crystal  system  theory  remark  Ea from the adsorbed reactant [eV]
decomposition of (CH3)2NNH2* into CH3N(CH2)NH2* and H* over Rh(111) with MeCp preadsorbed at 1.9 × 10¹⁴ cm⁻²  simulation cell of 1.57 nm² in the surface plane  r2SCAN+rVV10//rev-vdW-DF2  the same calculation in rev-vdW-DF2 missed its lab check on clean surfaces' barriers; the slab's lower magnetic state isn't used  0.69
the reaction AlH3(N(CH3)3)* → AlH3* + N(CH3)3* on Mo(110) precovered with 5.3 Br per nm²  1.12 nm² cell  optB88-vdW//rev-vdW-DF2  the same calculation in rev-vdW-DF2 missed its lab check on clean surfaces' barriers; the layer rearranges into a higher form than its reference, and a lower one may exist; it may split as it lands; only an estimate, as no saddle converged  1.78
reaction Ir(MeCp)(cod)* → Ir(cod)* + (MeCp)* on Ir(211) precovered with 7.7 O per nm²  1.82 nm² cell, cod: 1,5-cyclooctadiene  RPBE//rev-vdW-DF2  an adsorbed state may be short-lived  2.21